Simulation summary

Task: estimate the r2SCAN+D3(BJ) result for vanadium(II) chloride (VCl$_{2}$) [C2/m, monoclinic] (+3% [010]/[001] shear strain).
Answer: magnetic moment 0.0 μB/atom

Task: estimate the LAK result for Fr$_{2}$MoOI$_{5}$ [I4mm, tetragonal] (-1.5% [110] uniaxial strain) (remark: not the ground state).
Answer: magnetic moment 0.1 μB/atom